Crystal & Case & Functional & Remark & Lower limit of log10 of the uptake rate on Mo(110) over that on methylated SiO2 (250 °C) & Lower limit of log10 of the uptake rate on Mo(110) over that on methylated SiO2 (400 °C) & Lower limit of log10 of the uptake rate on Mo(110) over that on methylated SiO2 (550 °C) & Upper limit of log10 of the uptake rate on Mo(110) over that on methylated SiO2 (250 °C) & Upper limit of log10 of the uptake rate on Mo(110) over that on methylated SiO2 (400 °C) & Upper limit of log10 of the uptake rate on Mo(110) over that on methylated SiO2 (550 °C) \\
\hline
bare Mo(110) versus amorphous SiO2 with 4.1 Si-CH3 per nm² & initial uptake of MoCl5 after the inhibitor aniline (100 Pa; a layer with a one-molecule gap in each cell wherever it stays), precursor partial pressure 10 Pa & transition-state theory on optB88-vdW//r2SCAN+rVV10 (no better than guessing on published processes) & r2SCAN+rVV10 missed its lab check on sticking probabilities; first steps on ideal surfaces, not a film's selectivity; one patch of a glass that a learned potential made; the limits are for a further step that takes 1 s or no time; the slab may have a lower form; this approach missed its lab check on selectivity; uptake on Mo(110) may be too high; uptake on methylated SiO2 is rough & 17.0 & 14.4 & 12.6 & 20.6 & 17.2 & 15.0 \\